First-principles data

compound; space group; system; method; remark; result
otherwise H-passivated Si(001)-2×1 surface with rebonded SB steps; -; "reaction AsH2* + H* → AsH* + H2(g) (elimination from an adsorbed fragment; the group's H leaves with the other site's H) at two neighbouring rebonded atoms at a step's foot (Si-AsH2 and Si-H), 4.73 nm² simulation cell"; r2SCAN+rVV10; -; zero-point correction to the activation barrier -0.11 eV
monoclinic tantalum pentachloride; C2/m, #12; -; rev-vdW-DF2; "not checked against measurements; has imaginary modes"; "harmonic ΔG of formation from Ta(s) + Cl2(g) at 200 °C and 1 bar Cl2 -1.192 eV/atom; harmonic ΔG of formation from Ta(s) + Cl2(g) at 300 °C and 1 bar Cl2 -1.129 eV/atom; harmonic ΔG of formation from Ta(s) + Cl2(g) at 400 °C and 1 bar Cl2 -1.067 eV/atom"